Ni₂MgO₃ (Immm) | HSE | largest atomic moment 1.68 μB | magnetisation 0.00 T | lead of parallel spins over the best other order -77 meV per magnetic atom
GdNaO₂ (I4₁/amd) | r²SCAN | largest atomic moment 6.86 μB | magnetisation 0.00 T | lead of parallel spins over the best other order -6 meV per magnetic atom
Bi2IrO6 (P42/mnm) | r²SCAN | largest atomic moment 0.60 μB | magnetisation 0.00 T | size of the spin polarisation at Fermi level 0.00 % | lead of parallel spins over the best other order -20 meV per magnetic atom
Sc₃CuO₆ (Ibca) | r²SCAN | largest atomic moment 0.96 μB | magnetisation 0.00 T | lead of parallel spins over the best other order -19 meV per magnetic atom
Ni₃Co (R3̄m) | r²SCAN | largest atomic moment 2.02 μB | magnetisation 1.13 T | size of the spin polarisation at Fermi level 75 % | lead of parallel spins over the best other order 29 meV per magnetic atom [experimental value: Co0.25Ni0.75 (alloy, Fm-3m): saturation moment per atom 0.89 μB; Ni3Co (Fm-3m): ordered moment 1.9 μB (for Co, neutron diffraction)]
ZnNi₅Te₂ (I4/mmm) | r²SCAN (remark: the magnetic order is undecided) | largest atomic moment 0.19 μB | magnetisation 0.00 T | size of the spin polarisation at Fermi level 0.00 % | lead of parallel spins over the best other order 0.0 meV per magnetic atom
Gd₂RbH₂S₂ (R3̄m) | r²SCAN (remark: the magnetic order is undecided) | largest atomic moment 6.92 μB | magnetisation 1.17 T | size of the spin polarisation at Fermi level 82 % | lead of parallel spins over the best other order 0.0 meV per magnetic atom
CoCrSi₂ (P2₁) | r²SCAN | largest atomic moment 0.75 μB | magnetisation 0.21 T | size of the spin polarisation at Fermi level 38 % | lead of parallel spins over the best other order 11 meV per magnetic atom
Sn₃Au₂CoNa₃ (P6̄2m) | r²SCAN+rVV10 (remark: the magnetic order is undecided) | largest atomic moment 0.99 μB | magnetisation 0.00 T | size of the spin polarisation at Fermi level 0.00 %
V₄O₉ (C2/c) | r²SCAN+U | largest atomic moment 1.40 μB | magnetisation 0.12 T | lead of parallel spins over the best other order 3 meV per magnetic atom
MnAl2B (Cmcm) | r²SCAN | largest atomic moment 1.10 μB | magnetisation 0.00 T | size of the spin polarisation at Fermi level 0.00 % | lead of parallel spins over the best other order -50 meV per magnetic atom
NiMn₂Si (F4̄3m) | r²SCAN | largest atomic moment 3.44 μB | magnetisation 0.18 T | size of the spin polarisation at Fermi level 14 % | lead of parallel spins over the best other order -55 meV per magnetic atom
Ni₄₇Mn₁₆B (I4/mmm) | r²SCAN | largest atomic moment 3.54 μB | magnetisation 1.44 T | size of the spin polarisation at Fermi level 30 % | lead of parallel spins over the best other order 59 meV per magnetic atom
1T-vanadium disulfide | r²SCAN+D4 (remark: the magnetic order is undecided) | largest atomic moment 1.05 μB | magnetisation 0.22 T | size of the spin polarisation at Fermi level 69 % | lead of parallel spins over the best other order 3 meV per magnetic atom
Sc2CoGa (Fm-3m) | r²SCAN | largest atomic moment 1.67 μB | magnetisation 0.00 T | size of the spin polarisation at Fermi level 0.00 % | lead of parallel spins over the best other order -14 meV per magnetic atom
Cu₂₄AgSr₇O₃₂ (Cmmm) | r²SCAN+U | largest atomic moment 0.62 μB | magnetisation 0.00 T | size of the spin polarisation at Fermi level 0.00 %